AgCoTeO6 in Cc was studied in r2SCAN+U, where its single-crystal elastic constant C11 equals 290 GPa, its single-crystal elastic constant C12 equals 114 GPa, its single-crystal elastic constant C13 equals 70.4 GPa, its single-crystal elastic constant C22 equals 252 GPa, its single-crystal elastic constant C23 equals 56.0 GPa and its single-crystal elastic constant C33 equals 131 GPa.
Within r2SCAN+U, K₃Mn₂F₇ in No. 139 is found to have a single-crystal elastic constant C11 of 105 GPa, a single-crystal elastic constant C12 of 28.3 GPa, a single-crystal elastic constant C13 of 32.6 GPa, a single-crystal elastic constant C33 of 96.6 GPa, a single-crystal elastic constant C44 of 19.2 GPa and a single-crystal elastic constant C66 of 20.3 GPa.